UNi2Ge2 (space group I4/mmm)
functional: r2SCAN
enthalpy of formation: -0.52 eV atom⁻¹

V3Si2O8 (space group Cmce)
functional: HSE06
calculated minimum direct energy gap: 1.77 eV

SiSe (space group Cmc21)
functional: G0W0 from r2SCAN (with r2SCAN's spin-orbit coupling added)
calculated direct QP gap (G₀W₀+SOC): 1.45 eV
lowest direct bandgap relative to the fundamental bandgap (one-shot GW with spin-orbit interaction): 0.09 eV

Pd3CuH2 (space group Cmmm)
functional: r2SCAN
net magnetization: 0.00 Bohr magnetons per atom

ordered Zr0.25Ti0.75N (space group R-3m)
functional: r2SCAN
density: 5.97 g/cm³
E_coh: 6.76 eV atom⁻¹
electronic DOS g(EF): 0.399 per eV per atom

TiV2O4 (space group Fd-3m), double counting: fixed, bands: pbesol, kelvin: 600
functional: PBEsol+DMFT at 600 K with a fixed double counting
smaller of the magnetic-ion shares of the valence and conduction band edge states in DMFT, taken as 0 when no gap exists or a wide band sets it: 7 %

monoclinic GeAs (space group C2/m), (20-1) surface
functional: r2SCAN+rVV10
specific surface energy: 0.17 J m-2

SrCaB5O9Cl·H2O (space group P1)
functional: diffusion Monte Carlo on cohesion (with LDA's fixed nodes, against r2SCAN)
diffusion Monte Carlo correction to the cohesive energy: -0.03 eV atom⁻¹